Calculated properties

crystal; space group; functional; remark; energy of mixing from CdTe and MnTe in the F-43m structure [meV/atom]
MnCdTe2; P-4m2; RPA@PBEsol; doubtful: it includes the strain energy of another functional's geometry; -6.278